{"formula": "InGaZnO4 with an amorphous structure", "case": "Ga atom (bonded to 5 O; 2.36 Å from the defect) at interstitial H (charge +1; as a hydroxyl; nearest metals Ga at 2.4 Å, Zn at 2.4 Å, Zn at 2.5 Å, Zn at 2.8 Å and Ga at 2.9 Å)", "xc": "r²SCAN", "remark": "such values missed their lab check; a learned potential made the glass", "quadrupole coupling C_Q of ⁷¹Ga [MHz]": 10.4, "field-gradient asymmetry η": 0.78}